{"formula": "ZrGe2 on BeTe(001)", "xc": "r2SCAN", "interface energy [J/m²]": 0.21}
{"formula": "P4/mmm BaNb7O9(001) on I4/mmm Na4OI2(001)", "xc": "r2SCAN+rVV10", "shortest distance across [Å]": 2.93, "interface dipole [eV]": 0.06}
{"formula": "interface of K0.5Na0.5NbO3 with SrGeO3 (substrate: SrTiO3(001))", "xc": "a dielectric-dependent hybrid+SOC", "remark": "this method failed a lab check: barrier for electrons", "electron barrier from the first layer into the second [eV]": -0.693}
{"formula": "tetragonal MoO2(100) covered by NiAl(110)", "xc": "r2SCAN+rVV10", "work of separation [J/m²]": 1.37, "shortest distance across [Å]": 1.77, "contact potential [eV]": -1.24}
{"formula": "carbon substituted for arsenic at the interface of AlAs grown on GaAs(001)", "case": "at a coverage of 1.56 × 10¹⁴ atoms cm⁻²", "xc": "HSE06", "energy relative to the main interface site (in place of As, in the interior of GaAs) [eV]": 0.46, "energy relative to the main interface site (in place of As, in the second atomic layer of AlAs) [eV]": 0.00, "energy relative to the main interface site (in place of As, in the interior of AlAs) [eV]": 0.14}
{"formula": "Al4C3(0001) covered by BaSnO3(100)", "xc": "r2SCAN+rVV10", "work of separation [J/m²]": 1.68, "shortest distance across [Å]": 1.97, "interface dipole [eV]": -0.56}
{"formula": "Sb substituting for Si at the TiSi(001)/Si(111) interface", "case": "at a coverage of 1.95 × 10¹⁴ atoms cm⁻²", "xc": "r2SCAN", "remark": "the contact is strongly strained; an idealized interface; this method failed its lab check", "energy relative to the main interface site (in place of Si, in the second atomic layer of TiSi) [eV]": 0.60, "energy relative to the main interface site (in place of Si, in the interior of TiSi) [eV]": 1.05}
{"formula": "a-SiO0.44N1.04 on a GaN substrate", "xc": "r2SCAN with hybrid band edges", "remark": "a learned potential made the glass; this method failed a lab check: barrier for electrons", "electron barrier [eV]": 2.559}